Relaxed structures from a DFT study of interstitial O at the Si core of the basal 30° Shockley partial in SiC (P63mc)

They can include metastable forms and reference structures, such as a clean host or a free molecule. Learned potentials proposed many of the starting structures, and made any amorphous part.

The defect in the dipole's cell (C448OSi448), relaxed in r2SCAN:
897
Lattice="19.1785 -20.1684 -0.681 18.2296 20.1684 0.7312 0 0 12.3107" pbc="T T T"
Si 11.868 0.265 0.044
C 24.393 -2.777 0.136
Si 20.813 -2.194 0.124
C 15.393 -0.33 0.082
C 17.269 -17.958 0.196
Si 20.834 -17.332 0.199
C 20.898 -5.349 0.24
Si 19.105 -4.727 0.226
C 19.05 -2.832 0.153
Si 15.489 -2.219 0.189
C 15.551 -15.436 0.286
C 20.887 -15.441 0.252
Si 19.113 -14.809 0.262
C 19.141 -12.913 0.291
C 24.502 -12.925 0.317
Si 15.584 -12.289 0.324
Si 20.926 -12.288 0.293
C 15.593 -10.404 0.324
C 20.933 -10.396 0.304
Si 17.369 -9.772 0.301
Si 22.715 -9.759 0.326
C 17.362 -7.879 0.283
C 22.708 -7.856 0.32
Si 15.582 -7.261 0.297
Si 20.919 -7.241 0.284
C 15.562 -5.376 0.269
Si 13.781 -4.756 0.309
Si 24.481 -4.677 0.274
C 13.741 -2.863 0.273
Si 10.249 -2.318 0.336
C 13.805 -12.905 0.362
C 10.257 -10.391 0.424
C 26.29 -10.402 0.39
Si 12.037 -9.775 0.373
C 12.034 -7.893 0.354
Si 10.254 -7.286 0.415
Si 26.293 -7.195 0.407
C 10.25 -5.414 0.42
C 26.298 -5.254 0.383
Si 28.072 -9.767 0.458
C 28.071 -7.853 0.491
Si 8.48 -4.785 0.495
C 8.487 -2.906 0.536
C 31.678 -5.355 0.612
Si 29.898 -4.705 0.569
Si 8.667 0.248 0.592
C 3.222 -2.844 0.67
C 29.925 -2.809 0.651
Si 4.999 -2.221 0.653
Si 31.75 -2.198 0.71
C 5.074 -0.327 0.751
C 31.876 -0.302 0.847
Si 3.325 0.313 0.781
Si 35.421 0.32 0.844
Si 30.132 0.332 0.916
C 3.425 2.203 0.877
Si 7.05 2.787 0.94
C 8.847 2.115 0.99
C 30.196 2.234 1.025
Si 33.737 2.843 0.964
C 7.09 4.685 0.998
Si 5.303 5.339 0.967
Si 7.112 7.861 1.044
O 27.165 -1.981 1.054
Si 28.475 2.966 1.135
Si 10.697 5.296 1.124
Si 32.016 5.372 1.067
C 10.69 7.21 1.127
C 28.488 4.824 1.157
Si 26.709 5.42 1.23
C 26.708 7.298 1.225
Si 12.474 7.85 1.208
Si 28.487 7.904 1.167
C 12.467 9.75 1.22
Si 24.927 10.4 1.224
C 24.93 12.281 1.221
C 24.999 2.254 1.297
C 12.496 4.683 1.258
C 23.181 4.755 1.311
Si 16.076 5.349 1.325
Si 21.403 5.374 1.334
C 16.053 7.245 1.284
C 21.384 7.266 1.305
Si 17.828 7.876 1.303
Si 23.154 7.898 1.279
C 17.819 9.765 1.293
C 23.15 9.777 1.263
Si 14.251 10.387 1.266
Si 19.598 10.4 1.292
C 14.258 12.288 1.288
C 19.606 12.293 1.301
Si 12.477 12.919 1.259
Si 17.83 12.915 1.312
Si 23.16 12.909 1.269
C 17.856 14.804 1.345
C 23.176 14.792 1.302
Si 16.085 15.437 1.348
Si 21.412 15.431 1.34
Si 25.073 0.352 1.398
C 14.339 2.189 1.418
C 19.704 2.218 1.417
Si 12.523 2.785 1.352
Si 17.916 2.838 1.419
Si 23.223 2.867 1.356
C 17.864 4.727 1.353
C 16.136 17.332 1.411
Si 17.925 17.963 1.424
C 23.34 -0.29 1.503
Si 19.803 0.323 1.523
C 18.003 19.859 1.501
C 18.056 -0.32 1.567
Si 14.45 0.298 1.596
C 19.931 -17.959 1.724
Si 18.166 -17.329 1.743
C 16.392 -2.846 1.728
C 21.738 -2.817 1.685
Si 18.148 -2.209 1.68
Si 23.511 -2.167 1.676
C 12.661 -0.352 1.692
C 18.215 -15.44 1.795
Si 16.445 -14.806 1.824
Si 21.792 -14.814 1.8
C 21.819 -12.915 1.83
Si 18.252 -12.29 1.835
C 18.26 -10.401 1.839
Si 20.039 -9.767 1.839
C 14.695 -7.881 1.845
C 20.031 -7.87 1.824
Si 18.248 -7.252 1.815
C 18.226 -5.364 1.777
C 23.589 -5.323 1.816
Si 16.441 -4.739 1.789
Si 21.786 -4.712 1.772
Si 12.827 -2.234 1.805
C 16.471 -12.913 1.854
Si 12.923 -12.277 1.911
Si 23.607 -12.292 1.853
C 12.928 -10.399 1.904
C 23.611 -10.394 1.871
Si 14.702 -9.772 1.865
Si 25.396 -9.758 1.919
C 25.392 -7.842 1.929
Si 12.914 -7.267 1.881
Si 23.602 -7.224 1.862
C 12.894 -5.38 1.865
Si 11.114 -4.758 1.942
C 11.067 -2.832 1.949
Si 9.365 -9.775 1.971
C 9.363 -7.899 1.96
Si 7.59 -7.276 2.02
C 7.599 -5.4 2.044
Si 27.239 -4.715 1.974
Si 28.986 -7.247 2.053
C 29.013 -5.36 2.084
Si 5.84 -4.75 2.106
Si 7.665 -2.259 2.117
Si 32.59 -4.728 2.176
C 5.877 -2.856 2.165
C 27.414 -2.828 2.172
C 32.641 -2.829 2.249
Si 2.35 -2.208 2.22
C 7.826 -0.367 2.196
Si 29.186 -2.192 2.295
Si 34.438 -2.203 2.278
C 2.42 -0.313 2.297
Si 0.668 0.319 2.321
Si 6.025 0.287 2.279
Si 27.626 0.52 2.322
C 34.523 -0.308 2.373
Si 32.762 0.326 2.41
C 6.125 2.175 2.447
Si 4.343 2.82 2.432
C 29.277 -0.309 2.472
C 32.844 2.217 2.499
C 4.394 4.714 2.49
Si 9.78 2.727 2.62
Si 31.09 2.857 2.565
C 9.79 4.645 2.627
C 31.124 4.747 2.612
Si 8 5.309 2.562
C 8.008 7.221 2.588
C 27.62 2.349 2.696
Si 29.369 5.416 2.687
C 29.376 7.294 2.698
Si 9.793 7.848 2.656
C 9.79 9.753 2.686
Si 25.855 2.913 2.808
C 25.828 4.788 2.786
Si 13.395 5.328 2.799
Si 24.055 5.396 2.834
C 13.376 7.229 2.762
C 18.721 7.255 2.848
C 24.044 7.282 2.814
Si 15.155 7.864 2.811
Si 20.494 7.885 2.842
Si 25.818 7.904 2.77
C 15.146 9.756 2.81
C 20.487 9.771 2.828
C 25.816 9.778 2.755
Si 11.577 10.383 2.753
Si 16.928 10.393 2.831
Si 22.263 10.403 2.807
C 11.585 12.283 2.784
C 16.936 12.289 2.846
C 22.269 12.291 2.81
Si 15.158 12.912 2.838
Si 20.498 12.915 2.84
C 11.606 2.135 2.894
C 22.354 2.232 2.914
Si 15.237 2.824 2.946
Si 20.575 2.849 2.941
C 15.19 4.713 2.865
C 20.526 4.737 2.885
Si 18.744 5.361 2.885
C 15.186 14.804 2.873
C 20.519 14.802 2.873
Si 18.752 15.435 2.894
C 26.051 -0.276 2.969
Si 22.444 0.338 3.027
C 17.035 2.206 2.968
C 18.798 17.329 2.952
C 15.401 -0.334 3.126
C 20.698 -0.309 3.079
Si 17.146 0.311 3.08
C 19.051 -2.833 3.231
Si 20.815 -2.197 3.203
C 17.27 -17.957 3.273
Si 20.836 -17.333 3.274
C 20.887 -15.442 3.329
Si 19.113 -14.809 3.339
C 15.563 -5.376 3.343
C 20.898 -5.352 3.316
Si 19.105 -4.728 3.303
C 13.742 -2.867 3.33
C 24.465 -2.794 3.257
Si 15.49 -2.222 3.254
Si 11.79 0.254 3.293
C 15.552 -15.435 3.363
C 13.806 -12.905 3.439
C 19.141 -12.913 3.369
C 24.499 -12.924 3.394
Si 15.585 -12.289 3.4
Si 20.925 -12.289 3.37
C 15.593 -10.404 3.398
C 20.933 -10.397 3.381
Si 12.037 -9.775 3.449
Si 17.369 -9.772 3.378
Si 22.715 -9.762 3.403
C 12.034 -7.893 3.431
C 17.362 -7.879 3.358
C 22.708 -7.859 3.395
Si 15.583 -7.262 3.374
Si 20.919 -7.243 3.361
Si 13.783 -4.758 3.381
Si 24.49 -4.696 3.359
Si 26.256 -2.131 3.41
C 10.257 -10.39 3.502
C 26.288 -10.405 3.468
Si 28.074 -9.776 3.538
Si 10.253 -7.287 3.483
Si 26.289 -7.229 3.49
C 10.248 -5.416 3.49
C 26.29 -5.33 3.471
C 28.073 -7.868 3.569
Si 8.477 -4.791 3.584
C 8.474 -2.917 3.646
Si 10.228 -2.317 3.596
C 31.696 -5.366 3.696
Si 29.927 -4.722 3.664
C 3.222 -2.844 3.741
Si 5.001 -2.221 3.722
C 30.034 -2.83 3.797
Si 31.801 -2.194 3.824
C 5.083 -0.326 3.794
Si 3.329 0.312 3.838
Si 8.592 0.262 3.841
C 31.869 -0.296 3.948
Si 35.425 0.32 3.923
Si 30.107 0.352 4.015
C 3.428 2.202 3.951
Si 7.035 2.803 4.025
Si 33.739 2.844 4.041
Si 5.299 5.343 4.045
C 8.812 2.138 4.086
C 30.206 2.238 4.111
C 7.081 4.695 4.078
Si 32.017 5.372 4.144
Si 7.111 7.859 4.122
C 10.217 -0.507 4.158
Si 28.473 2.921 4.217
C 28.485 4.799 4.236
Si 10.699 5.296 4.198
C 10.691 7.21 4.204
Si 28.487 7.906 4.245
C 12.502 4.687 4.33
Si 26.713 5.414 4.307
C 26.71 7.295 4.302
Si 12.474 7.848 4.287
C 12.469 9.747 4.301
C 23.15 9.777 4.34
Si 14.253 10.384 4.344
Si 24.927 10.401 4.301
C 24.93 12.282 4.298
Si 12.485 12.91 4.338
Si 23.16 12.91 4.344
C 24.997 2.258 4.37
Si 12.536 2.795 4.423
Si 23.223 2.866 4.43
C 17.863 4.725 4.431
C 23.182 4.754 4.388
Si 16.075 5.348 4.403
Si 21.404 5.374 4.411
C 16.052 7.244 4.362
C 21.384 7.266 4.382
Si 17.828 7.875 4.381
Si 23.154 7.898 4.355
C 17.819 9.764 4.371
Si 19.598 10.399 4.369
C 14.263 12.283 4.368
C 19.606 12.292 4.379
Si 17.831 12.914 4.39
C 17.858 14.803 4.424
C 23.176 14.793 4.374
Si 16.088 15.436 4.427
Si 21.412 15.432 4.415
Si 25.112 0.366 4.472
C 14.355 2.191 4.49
C 19.7 2.216 4.494
Si 17.912 2.836 4.497
C 16.14 17.332 4.49
Si 17.928 17.963 4.503
C 18.037 -0.32 4.645
C 23.36 -0.29 4.567
Si 19.792 0.321 4.6
C 18.005 19.859 4.58
Si 23.504 -2.176 4.75
C 12.845 -0.367 4.747
Si 14.534 0.297 4.657
C 19.934 -17.96 4.801
Si 18.167 -17.33 4.821
Si 21.785 -4.717 4.847
C 16.381 -2.843 4.805
C 21.733 -2.82 4.76
Si 18.14 -2.208 4.756
C 18.215 -15.44 4.873
Si 16.445 -14.806 4.902
Si 21.788 -14.812 4.878
C 16.47 -12.913 4.932
C 21.816 -12.914 4.908
Si 18.251 -12.29 4.912
Si 23.605 -12.295 4.931
C 18.259 -10.402 4.917
C 23.609 -10.398 4.95
Si 14.707 -9.778 4.943
Si 20.038 -9.768 4.916
C 14.706 -7.894 4.922
C 20.03 -7.871 4.901
Si 18.246 -7.253 4.892
Si 23.599 -7.234 4.941
C 12.928 -5.419 4.942
C 18.222 -5.364 4.853
C 23.585 -5.338 4.893
Si 16.436 -4.738 4.867
Si 12.872 -2.261 4.878
Si 12.924 -12.275 4.987
C 12.929 -10.397 4.981
Si 9.366 -9.77 5.049
Si 25.393 -9.767 4.999
C 9.366 -7.89 5.038
C 25.386 -7.86 5.011
Si 12.931 -7.287 4.958
Si 11.154 -4.838 5.016
Si 27.198 -4.676 5.015
C 11.166 -3.009 5.018
C 27.218 -2.754 4.97
Si 7.589 -7.277 5.099
Si 28.971 -7.236 5.128
C 7.591 -5.405 5.125
C 28.984 -5.333 5.156
Si 5.83 -4.756 5.184
C 5.844 -2.869 5.245
Si 7.602 -2.251 5.199
Si 32.6 -4.729 5.258
C 32.674 -2.834 5.343
Si 2.357 -2.209 5.298
Si 29.048 -2.158 5.273
C 7.614 -0.358 5.296
Si 34.455 -2.203 5.366
C 2.439 -0.313 5.374
Si 0.676 0.317 5.399
Si 5.929 0.303 5.37
C 29.17 -0.268 5.527
C 34.534 -0.307 5.452
Si 32.779 0.331 5.483
C 6.101 2.189 5.527
Si 4.333 2.832 5.513
C 32.85 2.22 5.578
Si 31.096 2.862 5.641
C 4.387 4.721 5.568
Si 8.002 5.309 5.639
Si 9.799 2.74 5.687
C 9.796 4.652 5.704
C 31.127 4.751 5.689
C 8.008 7.22 5.666
Si 9.794 7.845 5.736
C 27.591 2.371 5.768
Si 29.371 5.419 5.755
C 13.374 7.226 5.843
C 29.377 7.296 5.771
Si 25.818 7.906 5.846
C 9.79 9.749 5.766
C 25.817 9.781 5.831
Si 11.573 10.386 5.831
C 10.243 -0.516 5.898
Si 25.836 2.929 5.88
C 15.188 4.712 5.946
C 25.822 4.799 5.864
Si 13.392 5.324 5.881
Si 24.051 5.402 5.911
C 18.721 7.256 5.925
C 24.042 7.286 5.892
Si 15.154 7.863 5.89
Si 20.494 7.885 5.92
C 15.146 9.755 5.889
C 20.487 9.771 5.906
Si 16.928 10.392 5.909
Si 22.263 10.404 5.884
C 11.576 12.293 5.861
C 16.938 12.288 5.925
C 22.271 12.293 5.888
Si 15.16 12.911 5.917
Si 20.498 12.916 5.918
C 25.948 -0.288 6.023
C 11.637 2.154 5.954
C 17.032 2.206 6.049
C 22.355 2.232 5.989
Si 15.233 2.822 6.026
Si 20.574 2.849 6.016
C 20.526 4.737 5.962
Si 18.744 5.361 5.962
C 15.191 14.802 5.953
C 20.522 14.803 5.951
Si 18.754 15.436 5.972
C 18.802 17.331 6.032
C 20.699 -0.31 6.149
Si 22.449 0.338 6.091
Si 27.591 0.552 6.13
C 15.391 -0.33 6.236
Si 11.867 0.264 6.199
Si 17.14 0.312 6.177
C 19.046 -2.833 6.305
C 24.43 -2.802 6.331
Si 15.488 -2.219 6.343
Si 20.81 -2.198 6.275
C 17.27 -17.957 6.352
Si 20.834 -17.332 6.355
C 15.552 -15.435 6.442
C 20.887 -15.442 6.407
Si 19.112 -14.809 6.417
C 19.14 -12.914 6.447
Si 20.924 -12.29 6.448
C 17.362 -7.879 6.438
Si 20.917 -7.245 6.438
C 15.562 -5.376 6.423
C 20.895 -5.354 6.392
Si 19.103 -4.729 6.379
Si 24.473 -4.7 6.434
C 13.74 -2.863 6.428
Si 26.211 -2.141 6.372
C 13.805 -12.904 6.517
C 24.501 -12.927 6.472
Si 15.584 -12.289 6.479
C 15.593 -10.404 6.479
C 20.931 -10.398 6.459
C 26.289 -10.408 6.547
Si 12.038 -9.774 6.528
Si 17.369 -9.772 6.457
Si 22.713 -9.764 6.481
C 12.034 -7.892 6.509
C 22.704 -7.863 6.475
Si 15.582 -7.261 6.452
C 26.278 -5.313 6.531
Si 13.781 -4.756 6.464
Si 10.249 -2.318 6.491
C 10.258 -10.39 6.579
Si 28.072 -9.773 6.615
C 28.068 -7.861 6.646
Si 10.254 -7.285 6.57
Si 26.284 -7.221 6.56
C 10.25 -5.413 6.575
Si 8.48 -4.785 6.65
Si 29.904 -4.702 6.724
C 8.487 -2.906 6.691
Si 8.666 0.248 6.748
C 31.681 -5.354 6.769
C 3.222 -2.844 6.826
C 29.956 -2.806 6.802
Si 4.999 -2.221 6.808
Si 31.768 -2.194 6.872
C 5.074 -0.327 6.906
Si 3.325 0.313 6.936
C 31.883 -0.298 7.005
Si 35.424 0.321 7.002
C 3.425 2.203 7.032
Si 30.143 0.342 7.075
C 8.847 2.114 7.145
Si 7.05 2.787 7.095
Si 33.74 2.845 7.121
Si 5.302 5.338 7.122
C 30.201 2.241 7.181
C 7.09 4.685 7.154
Si 32.017 5.374 7.223
Si 7.112 7.858 7.2
Si 28.478 2.972 7.288
C 28.49 4.829 7.31
Si 10.698 5.295 7.28
C 10.69 7.21 7.284
Si 28.489 7.906 7.321
C 24.991 2.26 7.446
C 12.496 4.682 7.414
Si 26.711 5.426 7.382
C 16.052 7.245 7.44
C 26.709 7.302 7.378
Si 12.473 7.851 7.365
Si 23.153 7.899 7.433
C 12.467 9.751 7.378
C 17.82 9.765 7.449
C 23.15 9.778 7.417
Si 14.251 10.387 7.422
Si 19.598 10.4 7.447
Si 24.927 10.4 7.379
C 14.257 12.288 7.445
C 24.93 12.281 7.376
Si 12.477 12.92 7.415
Si 23.16 12.909 7.424
Si 12.523 2.785 7.508
Si 23.217 2.871 7.507
C 17.863 4.727 7.508
C 23.179 4.758 7.465
Si 16.075 5.349 7.481
Si 21.401 5.376 7.489
C 21.383 7.267 7.46
Si 17.828 7.876 7.458
C 19.607 12.292 7.456
Si 17.832 12.914 7.468
C 17.859 14.803 7.502
C 23.176 14.792 7.457
Si 16.089 15.437 7.507
Si 21.412 15.431 7.496
Si 25.061 0.361 7.555
C 14.339 2.189 7.574
C 19.699 2.218 7.57
Si 17.913 2.838 7.573
C 16.146 17.332 7.576
Si 17.93 17.964 7.584
C 18.05 -0.321 7.719
C 23.329 -0.292 7.655
Si 19.795 0.323 7.673
C 18.006 19.859 7.658
C 21.717 -2.821 7.836
Si 18.142 -2.209 7.831
Si 23.484 -2.177 7.821
C 12.661 -0.352 7.847
Si 14.45 0.298 7.751
C 19.931 -17.959 7.88
Si 18.166 -17.329 7.899
C 18.224 -5.365 7.931
Si 16.44 -4.739 7.944
Si 21.777 -4.717 7.925
C 16.389 -2.847 7.881
C 27.207 -2.723 7.946
C 18.215 -15.439 7.951
Si 16.445 -14.806 7.981
Si 21.792 -14.815 7.955
C 16.471 -12.913 8.01
C 21.818 -12.916 7.985
Si 18.251 -12.29 7.99
Si 23.606 -12.294 8.009
C 18.26 -10.402 7.995
C 23.609 -10.397 8.027
Si 14.703 -9.772 8.021
Si 20.038 -9.768 7.994
C 14.695 -7.881 8
C 20.03 -7.872 7.979
Si 12.914 -7.266 8.036
Si 18.247 -7.253 7.97
Si 23.596 -7.232 8.018
C 12.894 -5.38 8.02
C 23.576 -5.336 7.972
Si 12.827 -2.235 7.96
Si 12.924 -12.275 8.066
C 12.928 -10.398 8.059
Si 9.365 -9.774 8.127
Si 25.393 -9.763 8.075
C 9.363 -7.898 8.115
C 25.385 -7.854 8.085
Si 11.114 -4.758 8.097
Si 27.189 -4.657 8.067
C 11.066 -2.832 8.105
Si 7.59 -7.276 8.175
Si 28.966 -7.224 8.202
C 7.599 -5.4 8.2
C 28.975 -5.318 8.225
Si 5.84 -4.75 8.261
Si 32.586 -4.723 8.333
C 5.877 -2.856 8.321
Si 7.665 -2.259 8.273
Si 29.051 -2.159 8.327
C 32.637 -2.826 8.409
Si 2.351 -2.208 8.377
Si 34.436 -2.202 8.438
C 7.826 -0.367 8.351
Si 6.025 0.287 8.434
C 2.421 -0.313 8.453
C 34.523 -0.306 8.531
Si 0.668 0.319 8.478
Si 27.625 0.556 8.488
C 29.264 -0.291 8.617
Si 32.763 0.328 8.569
C 6.125 2.175 8.602
Si 4.343 2.82 8.588
C 4.394 4.713 8.646
C 32.844 2.219 8.655
Si 31.09 2.861 8.722
Si 8 5.309 8.718
C 8.008 7.221 8.745
C 27.612 2.375 8.849
Si 9.78 2.727 8.776
C 9.791 4.645 8.783
C 31.124 4.75 8.767
Si 29.369 5.42 8.842
Si 9.793 7.848 8.813
C 9.788 9.754 8.843
C 25.826 4.805 8.935
C 13.375 7.23 8.919
C 29.376 7.297 8.853
Si 25.818 7.906 8.925
C 25.816 9.779 8.91
Si 11.571 10.391 8.908
C 11.571 12.299 8.938
Si 25.846 2.938 8.951
C 15.19 4.713 9.021
C 20.522 4.74 9.04
Si 13.394 5.328 8.955
Si 18.742 5.363 9.04
Si 24.051 5.405 8.988
C 18.72 7.257 9.003
C 24.042 7.288 8.969
Si 15.154 7.865 8.968
Si 20.492 7.887 8.997
C 15.145 9.758 8.966
C 20.487 9.772 8.983
Si 16.927 10.394 8.986
Si 22.263 10.404 8.962
C 16.935 12.291 9.002
C 22.27 12.292 8.966
Si 15.156 12.914 8.994
Si 20.498 12.915 8.996
C 15.182 14.807 9.029
C 20.52 14.802 9.029
C 26.029 -0.235 9.096
C 11.606 2.135 9.05
C 17.035 2.206 9.123
C 22.345 2.239 9.064
Si 15.237 2.824 9.101
Si 20.568 2.853 9.093
Si 18.754 15.436 9.05
C 18.801 17.33 9.111
C 20.681 -0.309 9.227
Si 17.145 0.311 9.235
Si 22.421 0.345 9.17
Si 20.796 -2.196 9.35
C 15.4 -0.334 9.281
C 17.269 -17.957 9.429
Si 20.836 -17.333 9.431
C 19.038 -2.834 9.384
C 24.428 -2.782 9.388
Si 15.489 -2.222 9.409
Si 26.216 -2.112 9.359
Si 11.79 0.254 9.448
C 15.552 -15.435 9.519
C 20.888 -15.442 9.485
Si 19.113 -14.809 9.495
C 19.141 -12.913 9.525
Si 20.925 -12.289 9.526
C 20.932 -10.397 9.537
Si 17.369 -9.772 9.534
C 17.362 -7.879 9.514
Si 15.583 -7.261 9.529
Si 20.918 -7.244 9.517
C 15.563 -5.376 9.499
C 20.894 -5.353 9.472
Si 13.783 -4.758 9.537
Si 19.101 -4.728 9.459
Si 24.473 -4.688 9.504
C 13.741 -2.867 9.485
C 13.806 -12.905 9.595
C 24.5 -12.923 9.55
Si 15.585 -12.289 9.556
C 15.593 -10.404 9.554
C 26.288 -10.402 9.625
Si 12.037 -9.775 9.605
Si 22.714 -9.762 9.56
C 12.034 -7.893 9.587
C 22.706 -7.86 9.554
Si 10.254 -7.287 9.639
Si 26.283 -7.212 9.63
C 10.249 -5.416 9.646
C 26.274 -5.305 9.593
C 10.257 -10.389 9.657
Si 28.072 -9.767 9.691
C 28.066 -7.854 9.721
Si 8.477 -4.791 9.739
C 31.672 -5.35 9.845
Si 29.893 -4.693 9.802
C 8.474 -2.917 9.802
Si 10.229 -2.317 9.752
C 3.223 -2.844 9.898
C 29.927 -2.799 9.886
Si 5.001 -2.221 9.878
C 5.083 -0.326 9.95
Si 31.742 -2.188 9.953
Si 3.33 0.312 9.994
Si 8.593 0.262 9.997
C 31.856 -0.294 10.098
Si 35.423 0.321 10.079
C 3.428 2.203 10.107
Si 30.095 0.351 10.167
C 8.812 2.138 10.242
Si 7.035 2.803 10.18
Si 33.738 2.844 10.198
C 7.082 4.695 10.233
Si 5.299 5.344 10.201
C 10.217 -0.507 10.314
C 30.2 2.24 10.263
Si 32.017 5.373 10.301
Si 7.111 7.861 10.278
Si 28.47 2.931 10.374
C 28.484 4.806 10.39
Si 10.699 5.296 10.354
C 10.691 7.211 10.36
Si 12.473 7.852 10.442
Si 28.487 7.907 10.4
C 24.979 2.307 10.502
C 12.502 4.687 10.485
C 23.173 4.768 10.541
Si 26.711 5.42 10.462
C 16.052 7.245 10.517
C 21.381 7.271 10.537
C 26.709 7.298 10.457
Si 17.827 7.876 10.536
Si 23.153 7.9 10.511
C 12.466 9.753 10.455
C 17.819 9.765 10.526
C 23.15 9.779 10.495
Si 14.25 10.389 10.499
Si 19.598 10.4 10.525
Si 24.927 10.401 10.456
C 14.254 12.291 10.522
C 19.606 12.293 10.534
C 24.931 12.283 10.453
Si 12.473 12.924 10.492
Si 17.83 12.915 10.546
Si 23.16 12.91 10.5
C 23.176 14.793 10.53
Si 25.063 0.438 10.567
C 14.356 2.191 10.646
Si 12.536 2.795 10.579
Si 23.209 2.887 10.578
C 17.862 4.726 10.587
Si 16.074 5.348 10.559
Si 21.398 5.381 10.566
C 17.856 14.804 10.579
Si 16.085 15.437 10.583
Si 21.413 15.432 10.571
C 16.136 17.333 10.648
C 23.333 -0.273 10.7
C 19.7 2.218 10.651
Si 17.912 2.837 10.653
Si 17.925 17.964 10.66
C 18.004 19.859 10.736
C 18.036 -0.319 10.802
Si 14.535 0.297 10.813
Si 19.789 0.323 10.756
C 21.709 -2.817 10.905
C 27.157 -2.724 10.919
Si 18.139 -2.208 10.913
Si 23.459 -2.158 10.868
C 12.846 -0.367 10.903
C 19.934 -17.96 10.957
Si 18.167 -17.33 10.976
C 18.215 -15.44 11.029
Si 21.789 -14.81 11.034
Si 18.246 -7.252 11.048
C 18.222 -5.363 11.011
C 23.585 -5.327 11.049
Si 16.435 -4.737 11.023
Si 21.781 -4.714 11.002
C 16.38 -2.842 10.962
Si 12.873 -2.261 11.034
Si 16.445 -14.806 11.058
C 16.47 -12.913 11.087
C 21.818 -12.912 11.064
Si 12.924 -12.276 11.143
Si 18.251 -12.29 11.068
Si 23.607 -12.291 11.087
C 12.929 -10.397 11.137
C 18.26 -10.401 11.073
C 23.612 -10.392 11.106
Si 14.707 -9.778 11.098
Si 20.038 -9.767 11.072
C 14.706 -7.894 11.078
C 20.03 -7.87 11.058
Si 12.931 -7.287 11.114
Si 23.599 -7.224 11.096
C 12.928 -5.419 11.097
Si 27.176 -4.636 11.128
Si 9.366 -9.77 11.205
Si 25.396 -9.754 11.155
C 9.366 -7.891 11.193
C 25.392 -7.836 11.166
Si 11.154 -4.838 11.171
C 11.167 -3.009 11.174
Si 7.589 -7.277 11.255
Si 28.963 -7.218 11.279
C 7.591 -5.405 11.28
C 28.965 -5.309 11.302
Si 5.83 -4.756 11.34
Si 32.584 -4.726 11.407
C 5.845 -2.869 11.4
Si 7.603 -2.251 11.355
Si 28.981 -2.14 11.416
C 32.635 -2.83 11.479
Si 2.357 -2.208 11.454
Si 34.434 -2.202 11.512
C 7.614 -0.357 11.452
C 2.439 -0.313 11.529
Si 5.929 0.303 11.526
C 34.526 -0.307 11.604
Si 0.676 0.318 11.554
Si 32.77 0.328 11.636
C 29.151 -0.26 11.673
C 6.101 2.189 11.682
C 32.845 2.218 11.732
Si 4.333 2.832 11.668
C 4.388 4.721 11.724
Si 9.799 2.74 11.843
Si 31.091 2.859 11.796
C 31.124 4.749 11.845
Si 8.002 5.31 11.794
C 8.008 7.222 11.822
C 27.587 2.379 11.919
C 9.796 4.652 11.859
Si 29.369 5.419 11.913
C 29.377 7.296 11.928
Si 9.793 7.849 11.89
C 9.788 9.755 11.919
Si 25.832 2.933 12.031
C 25.818 4.802 12.019
Si 13.392 5.325 12.036
C 13.374 7.227 11.996
C 24.041 7.288 12.047
Si 15.154 7.864 12.045
Si 25.818 7.906 12.003
C 15.145 9.757 12.043
C 25.817 9.781 11.987
Si 11.57 10.393 11.985
Si 22.263 10.404 12.04
C 11.569 12.303 12.016
C 22.27 12.293 12.043
C 10.244 -0.516 12.054
C 25.879 -0.177 12.075
C 11.637 2.154 12.109
C 22.358 2.238 12.144
C 15.188 4.712 12.101
C 20.526 4.739 12.117
Si 18.744 5.362 12.117
Si 24.048 5.405 12.067
C 18.721 7.256 12.081
Si 20.493 7.887 12.076
C 20.487 9.772 12.062
Si 16.927 10.394 12.064
C 16.934 12.29 12.079
Si 15.156 12.914 12.07
Si 20.498 12.916 12.073
C 15.182 14.806 12.105
C 20.521 14.803 12.106
Si 18.753 15.436 12.127
Si 26.049 -1.996 12.181
Si 22.449 0.344 12.244
C 17.033 2.207 12.206
Si 15.233 2.823 12.182
Si 20.575 2.851 12.173
C 18.802 17.331 12.187
C 20.702 -0.307 12.307
Si 17.142 0.312 12.334
Si 27.569 0.56 12.272
